| Crystal | Symmetry | Theory | α_sol (flat surface) [%] | Plasmonic figure of merit −ε′/ε″ at 633 nm | Spectral reflectance at 633 nm [%] | Visible light transmission (VLT) at 10 nm film thickness [%] | Variation of reflectance R with polarisation at 633 nm [points] | Plasma frequency anisotropy ωp,mid/ωp,max along the principal axes |
|---|---|---|---|---|---|---|---|---|
| intermetallic LiCaPb | No. 187 | r2SCAN meta-GGA | 54 | 0.00 | 46 | 25 | 20 | 1 |